DFT results

At the r2SCAN+rVV10 on r2SCAN geometries level, rhodium interstitial in amorphous As2Se3 (charge +2, Fermi level at mid-gap, mean over cells' lowest sites) (remark: not checked against measurements; a learned potential made the glass; the guest binds to a flaw of the glass in some cells; charge or spin leaves the guest in some cells) shows a heat of solution relative to bulk Rh of 0.41 eV and a solution energy relative to a free rhodium atom of -5.38 eV.
At the PBEsol on r2SCAN geometries level, Be(Mo) in molybdenum mononitride (Pnma, #62) (remark: not checked against measurements; the perfect host can distort, which makes this less sure) shows a Be impurity formation energy, referenced to bulk Be and bulk Mo of 0.49 eV.
According to r²SCAN, Zr on Ti's site in RuTi (Pm-3m) (rich limits set by the pure elements or spontaneous vacancies, ignoring other compounds) (remark: not checked against measurements) has a solution energy of Zr under Ru-rich conditions, relative to bulk Zr of -1.06 eV and a solution energy of Zr under Ti-rich conditions, relative to bulk Zr of 0.64 eV.
According to RPBE on r2SCAN geometries, Zn on Si's site in IrSi (Pnma) (rich limits set by the pure elements or spontaneous vacancies, ignoring other compounds) (remark: not checked against measurements) has a solution energy of Zn under Ir-rich conditions, relative to bulk Zn of 0.30 eV and a solution energy of Zn under Si-rich conditions, relative to bulk Zn of 1.62 eV.
At the r2SCAN+rVV10 on rescaled r2SCAN geometries level, O(i) in titanium silicon carbide (P63/mmc, #194) (most stable site, O taken from O2 gas) (remark: not checked against measurements; the lowest interstitial has a host atom off its site, which may take a high barrier to reach) shows a dissolution energy neglecting zero-point vibrations of -2.83 eV and an impurity solution energy after r2SCAN zero-point correction of -2.80 eV.
According to RPBE on r2SCAN geometries, Ir(Si) in cobalt disilicide (Fm-3m, #225) (rich limits set by the pure elements or spontaneous vacancies, ignoring other compounds) (remark: not checked against measurements) has a solution energy of Ir under Co-rich conditions, relative to bulk Ir of 0.08 eV and a solution energy of Ir under Si-rich conditions, relative to bulk Ir of 0.70 eV.
At the optB86b-vdW on r2SCAN geometries level, Sb(Nb) in niobium diboride (P6/mmm, #191) (remark: not checked against measurements) shows a Sb impurity formation energy, referenced to bulk Sb and bulk Nb of 7.33 eV.
According to PBEsol on r2SCAN geometries, an extra Ni atom in amorphous SiBCN with 8% H (charge +1, Fermi level at mid-gap, mean over cells' lowest sites) (remark: not checked against measurements; the glass is a bond-switching model; the guest binds to a flaw of the glass in some cells; charge or spin leaves the guest in some cells; the glass settled further in some cells; this method may prefer other sites) has a heat of solution relative to bulk Ni of 0.70 eV and a solution energy relative to a free nickel atom of -4.76 eV.